DFT results

[HSE06] trisodium hexafluorochromate (R3̄): highest Γ-point phonon frequency without LO–TO splitting (HSE06) = 542 cm⁻¹, integrated molar absorption coefficient of the strongest IR line at the HSE06 level = 837 km/mol per formula unit, volume-normalised total infrared band strength at the HSE06 level = 14.69 km/mol per Å³, relative contribution of the most intense peak to the total infrared intensity at the HSE06 level = 42 %, position of the strongest IR peak (HSE06) = 504 cm⁻¹